Computed values

DFT-r2SCAN predicts that NpFeCoP$_{2}$ in I-4m2 has a distance between the nearest cobalt and phosphorus atoms of 2.18 angstrom, a distance between the nearest iron and phosphorus atoms of 2.18 angstrom and a distance between the nearest neptunium and phosphorus atoms of 3.03 angstrom.
r²SCAN+rVV10 gives Cs$_{2}$SrPaSe$_{4}$ in P2/m a distance between the nearest protactinium and selenium atoms of 2.85 angstrom, a distance between the nearest strontium and selenium atoms of 3.09 angstrom and a distance between the nearest cesium and selenium atoms of 3.52 angstrom.
DFT-r2SCAN gives ErPdCu$_{4}$ in F-43m a shortest Cu–Cu bond length of 2.45 angstrom, a distance between the nearest erbium and copper atoms of 2.89 angstrom and a distance between the nearest palladium and copper atoms of 2.89 angstrom.
DFT-r2SCAN predicts that Y$_{2}$Ir$_{2}$Zn in Immm has a distance between the nearest iridium and zinc atoms of 2.59 angstrom and a distance between the nearest yttrium and iridium atoms of 2.92 angstrom.
DFT-r2SCAN predicts that Ti$_{4}$V$_{9}$Al$_{11}$ in Cmmm has a distance between the nearest titanium and vanadium atoms of 2.59 angstrom, a shortest Al–Al bond length of 2.68 angstrom and a shortest V–V bond length of 2.72 angstrom.
r²SCAN+U predicts that Na$_{5}$Co$_{2}$O$_{5}$ in C2/c has a distance between the nearest cobalt and oxygen atoms of 1.78 angstrom and a distance between the nearest sodium and oxygen atoms of 2.29 angstrom.
DFT-r2SCAN predicts that SrIr$_{2}$InSn in P4/nmm has a distance between the nearest iridium and tin atoms of 2.62 angstrom, a distance between the nearest iridium and indium atoms of 2.72 angstrom and a distance between the nearest strontium and iridium atoms of 3.40 angstrom.
r²SCAN+rVV10 gives KBiCuCl5 in C2/c a distance between the nearest copper and chlorine atoms of 2.29 angstrom, a distance between the nearest bismuth and chlorine atoms of 2.70 angstrom and a distance between the nearest potassium and chlorine atoms of 3.07 angstrom.
DFT-r2SCAN gives CaHg$_{4}$F$_{12}$ in I4/mmm a distance between the nearest mercury and fluorine atoms of 2.14 angstrom and a distance between the nearest calcium and fluorine atoms of 2.39 angstrom.
DFT-r2SCAN gives LaCu5Zn7 in Imm2 a shortest Cu–Cu bond length of 2.43 angstrom, a distance between the nearest copper and zinc atoms of 2.51 angstrom, a shortest Zn–Zn bond length of 2.61 angstrom and a distance between the nearest lanthanum and zinc atoms of 3.06 angstrom.
r²SCAN+rVV10 gives BaThSb$_{2}$ in R-3m a distance between the nearest thorium and antimony atoms of 3.20 angstrom and a distance between the nearest barium and antimony atoms of 3.50 angstrom.
DFT-r2SCAN predicts that Ba2Au4GaSi3 in P-4m2 has a distance between the nearest gold and silicon atoms of 2.61 angstrom, a distance between the nearest gold and gallium atoms of 2.63 angstrom and a distance between the nearest barium and gold atoms of 3.46 angstrom.
DFT-r2SCAN gives K$_{2}$OsO$_{4}$ in C2/m a distance between the nearest osmium and oxygen atoms of 1.79 angstrom and a distance between the nearest potassium and oxygen atoms of 2.68 angstrom.
DFT-r2SCAN predicts that ZrFe$_{4}$Ag in F-43m has a shortest Fe–Fe bond length of 2.45 angstrom, a distance between the nearest zirconium and iron atoms of 2.90 angstrom and a distance between the nearest iron and silver atoms of 2.91 angstrom.
DFT-r2SCAN predicts that Sr2AgBiO6 in P21/c has a distance between the nearest silver and oxygen atoms of 2.00 angstrom, a distance between the nearest bismuth and oxygen atoms of 2.04 angstrom and a distance between the nearest strontium and oxygen atoms of 2.46 angstrom.
r²SCAN+rVV10 gives Tl$_{4}$PaS$_{4}$ in C2/m a distance between the nearest protactinium and sulfur atoms of 2.71 angstrom and a distance between the nearest thallium and sulfur atoms of 2.90 angstrom.
r²SCAN+rVV10 gives BaSr2PbCl8 in Pmmm a distance between the nearest lead and chlorine atoms of 3.00 angstrom, a distance between the nearest strontium and chlorine atoms of 3.01 angstrom and a distance between the nearest barium and chlorine atoms of 3.10 angstrom.
DFT-r2SCAN gives In$_{2}$Ta$_{2}$NbSe$_{6}$ in R32 a distance between the nearest tantalum and selenium atoms of 2.59 angstrom, a distance between the nearest niobium and selenium atoms of 2.63 angstrom and a distance between the nearest indium and selenium atoms of 2.98 angstrom.
DFT-r2SCAN gives Ti4VSe8 in C2/m a distance between the nearest titanium and selenium atoms of 2.52 angstrom and a distance between the nearest vanadium and selenium atoms of 2.58 angstrom.
r²SCAN+U predicts that CaTi$_{2}$O$_{4}$ in Pmmn has a distance between the nearest titanium and oxygen atoms of 1.94 angstrom and a distance between the nearest calcium and oxygen atoms of 2.32 angstrom.
DFT-r2SCAN gives La$_{2}$Rh$_{3}$GaSi$_{4}$ in P-4m2 a distance between the nearest rhodium and silicon atoms of 2.42 angstrom, a distance between the nearest gallium and silicon atoms of 2.54 angstrom and a distance between the nearest lanthanum and silicon atoms of 3.20 angstrom.
r²SCAN+U+rVV10 gives C$_{4}$H$_{8}$K$_{2}$N$_{4}$NiO$_{10}$ in P2$_{1}$/c a distance between the nearest oxygen and hydrogen atoms of 0.98 angstrom, a distance between the nearest carbon and oxygen atoms of 1.25 angstrom, a distance between the nearest carbon and nitrogen atoms of 1.31 angstrom, a distance between the nearest nickel and nitrogen atoms of 1.87 angstrom and a distance between the nearest potassium and oxygen atoms of 2.65 angstrom.
DFT-r2SCAN gives Au6AlBi in P4/mmm a distance between the nearest gold and aluminum atoms of 2.61 angstrom, a shortest Au–Au bond length of 2.74 angstrom and a distance between the nearest gold and bismuth atoms of 3.11 angstrom.
r²SCAN+U predicts that Ba$_{4}$Cu$_{3}$TiO$_{9}$ in Pm-3n has a distance between the nearest copper and oxygen atoms of 1.95 angstrom, a distance between the nearest titanium and oxygen atoms of 2.00 angstrom and a distance between the nearest barium and oxygen atoms of 2.79 angstrom.